bixbyite In2O3, substitutional Ag impurity at the In site, charge +1, spin 1/2, on the In site with 6 O at a mean 2.18 Å, about Ci symmetry, nucleus: In with 6 O at 2.13 to 2.22 Å, 3.87 Å from the atom with the most spin, mean of 2 alike / r2SCAN on HSE06 geometries (remark: the sign means little, as η is near 1) / ¹¹⁵In nuclear quadrupole coupling constant: -102 MHz